At the harmonic transition-state theory on RPBE//rev-vdW-DF2 level, CH2CHC(O)CHCHCCH* → CHCHC(O)CHCHCCH* + H* on Mo(110) shows a base-10 logarithm of the forward reaction rate constant in s⁻¹ at 200 °C of 7.7, a base-10 logarithm of the forward reaction rate constant in s⁻¹ at 300 °C of 8.6, a base-10 logarithm of the forward reaction rate constant in s⁻¹ at 400 °C of 9.2, a log10 k_b (s⁻¹ per site, unit coverages) at 300 °C of 3.0 and a log10 γ at 300 °C, γ = reaction probability per gas-surface collision of 0.0.
According to harmonic transition-state theory on rev-vdW-DF2, the reaction CH3C(CH)O* → CH3CO* + CH* on Ir(211) (remark: this method missed its lab check on barriers) has a base-10 logarithm of the forward reaction rate constant in s⁻¹ at 200 °C of 2.5, a base-10 logarithm of the forward reaction rate constant in s⁻¹ at 300 °C of 4.3, a base-10 logarithm of the forward reaction rate constant in s⁻¹ at 400 °C of 5.5 and a log10 k_b (s⁻¹ per site, unit coverages) at 300 °C of -1.0.
At the harmonic transition-state theory on r²SCAN+rVV10//rev-vdW-DF2 level, cyclo[C(CHCH2)CCCHCH](ads) + O(ads) → cyclo[C(CHCH)CCCHCH](ads) + OH(ads) on Ru(10-15) (remark: the same calculation in rev-vdW-DF2 missed its lab check on barriers) shows a log10 of the forward rate constant in s⁻¹ at 200 °C, per site at unit coverages of -0.4, a log10 of the forward rate constant in s⁻¹ at 300 °C, per site at unit coverages of 1.8, a log10 of the forward rate constant in s⁻¹ at 400 °C, per site at unit coverages of 3.4 and a log10 k_b (s⁻¹ per site, unit coverages) at 300 °C of 2.5.
According to harmonic transition-state theory on RPBE//rev-vdW-DF2, SiH2F* → SiHF* + H* on C49 TiSi2(021) (Si-terminated, a < c < b setting) (remark: the surface itself rearranges) has a base-10 logarithm of the forward reaction rate constant in s⁻¹ at 200 °C of 7.6, a base-10 logarithm of the forward reaction rate constant in s⁻¹ at 300 °C of 8.5, a base-10 logarithm of the forward reaction rate constant in s⁻¹ at 400 °C of 9.1 and a log10 k_b (s⁻¹ per site, unit coverages) at 300 °C of 6.5.
According to harmonic transition-state theory on RPBE//rev-vdW-DF2, the reaction RhCp(CO)2* → Rh(cyclo[CCHCHCHCH])(CO)2* + H* on Rh(111) precovered with 10.2 O per nm² (simulation cell of 1.57 nm² in the surface plane) (remark: may be too fast, as any rise to the separated fragments isn't counted; the reactant is unbound in this method, so this means little) has a base-10 logarithm of the forward reaction rate constant in s⁻¹ at 200 °C of -7.0, a base-10 logarithm of the forward reaction rate constant in s⁻¹ at 300 °C of -3.6 and a base-10 logarithm of the forward reaction rate constant in s⁻¹ at 400 °C of -1.1.
According to harmonic transition-state theory on optB88-vdW//rev-vdW-DF2, the conversion of adsorbed Al(CH3)3 and adsorbed IrF6 into adsorbed Al(CH3)3F and adsorbed IrF5 on Al/Ir-terminated IrAl(110) (remark: the same calculation in rev-vdW-DF2 missed its lab check on barriers; a bond is so stretched that an adsorbate may be little more than its pieces; the surface itself rearranges; the barrier may be far too high, as the path may not begin at the reactant's lowest pose; only an estimate, as no saddle converged) has a log10 of the forward rate constant in s⁻¹ at 200 °C, per site at unit coverages of 1.3, a log10 of the forward rate constant in s⁻¹ at 300 °C, per site at unit coverages of 3.1 and a log10 of the forward rate constant in s⁻¹ at 400 °C, per site at unit coverages of 4.3.
At the harmonic transition-state theory on RPBE//rev-vdW-DF2 level, the reaction MoO(OH)N* → MoO2N* + H* on Mo/N-terminated β-Mo2N(001) shows a base-10 logarithm of the forward reaction rate constant in s⁻¹ at 200 °C of -0.9, a base-10 logarithm of the forward reaction rate constant in s⁻¹ at 300 °C of 1.3, a base-10 logarithm of the forward reaction rate constant in s⁻¹ at 400 °C of 2.9 and a log10 k_b (s⁻¹ per site, unit coverages) at 300 °C of -0.6.